Calculated properties

MgO (magnesium oxide), pair made of a Ti atom occupying a Mg lattice site and a Mg monovacancy (Ti_Mg–V_Mg) / HSE06 / (−1/−2) CTL above the VBM: 5.85 eV / (−1/−2) CTL below the CBM: 0.70 eV
orthorhombic Na3VOS3 (Cmc21), (110) surface, NaS-terminated, with Na beneath / r²SCAN / γ_surf: 0.31 J m⁻²
ZnBe3Te4 (P-43m), Tb on Zn's site, in the growth that favours it most / r²SCAN with HSE06 band edges / energy of formation for net charge +1 with the electron chemical potential at the VBM: 1.44 eV / energy of formation for net charge 0 with the electron chemical potential at the VBM: 3.22 eV / energy of formation for net charge -1 with the electron chemical potential at the VBM: 5.70 eV / energy of formation for net charge -2 with the electron chemical potential at the VBM: 8.53 eV
orthorhombic BaCu2Te2 (Pnma), (100) surface, Ba-terminated, with Te beneath, from the bulk band edges / HSE06 / CBM depth below vacuum: 2.61 eV
Ru2B3 (P63/mmc), dilute Cu solute / r²SCAN (remark: it replaces Ru; with a chemical potential of -0.76 eV for the replaced atom) / solution energy E_sol (elemental solute reference): 2.08 eV
C6H6Cl2FeN2S2 (C2/c), (001) surface, ending in S over H, from the bulk band edges / HSE06 / ionisation energy: 4.87 eV
orthorhombic HfO2 (hafnium oxide) (Pca21), S atom occupying an O lattice site (S_O), site 4a at 0.13 0.43 0.36 / r²SCAN with HSE06 band edges (remark: further charges may be stable) / luminescence band width at room temperature for capture of an electron by the defect with charge +2: 1.01 eV
trigonal BaGaSnH (P3m1), Ga antisite on the Sn site (Ga_Sn), in equilibrium with the phases into which the crystal would decompose / r²SCAN with HSE06 band edges / energy of formation for net charge +1 with the electron chemical potential at the VBM: 0.89 eV / energy of formation for net charge 0 with the electron chemical potential at the VBM: 0.54 eV / energy of formation for net charge -1 with the electron chemical potential at the VBM: 0.82 eV
rock-salt magnesium sulfide (Fm-3m), Cl atom occupying a S lattice site (Cl_S), in the growth that favours it most / r²SCAN with HSE06 band edges (remark: further charges may be stable) / energy of formation for net charge +1 with the electron chemical potential at the VBM: -2.40 eV / energy of formation for net charge 0 with the electron chemical potential at the VBM: 1.38 eV
hexagonal Zr5Pb3Sb (P63/mcm), (0001) surface, terminated by a half-occupied layer of Zr2Sb, with Zr3Pb3 beneath / r²SCAN / shift of the outer Zr atoms toward the vacuum, relative to the slab midplane: -0.37 Å / shift of the outer Sb atoms toward the vacuum, relative to the slab midplane: 0.09 Å
orthorhombic TiSn3O8 (Immm), F atom occupying an O lattice site (F_O), site 8m at 0.24 0 0.19 / r²SCAN with HSE06 band edges (remark: further charges may be stable) / no-phonon line energy for hole trapping by the defect in charge state 0: 3.04 eV / reorganisation energy λ for hole capture by a centre of charge 0: 0.80 eV / average phonon energy ⟨ħω⟩ for hole trapping at a defect of charge 0: 76 meV / lower bound on the HR factor for hole capture at charge 0: 10.4 / classical barrier height Eb for nonradiative h⁺ capture at q = 0: 1.58 eV / luminescence peak if a centre of charge 0 captures a hole radiatively: 2.25 eV
trigonal Ba2LaFe3O9 (P-3m1), (10-11) surface, terminated by a half-occupied layer of FeO2, with BaO beneath / r²SCAN / electron work function: 4.04 eV